When a C atom (bonded to 3 C) of intact adsorbed Pt(MeCp)Me3 on uncovered, distorted (100) face of TaN in its cubic phase (θ = 0.65 nm⁻²) is calculated with r2SCAN+rVV10 (remark: the thin slab distorts; the surface is metastable, as it has a lower form; partly dissociated, with a bond stretched by over 18%), the shortest C-C bond distance is 1.37 Å, the C-C bond length (max) is 1.49 Å and the vertical position with respect to the top non-H surface atom prior to adsorption is 3.1 Å.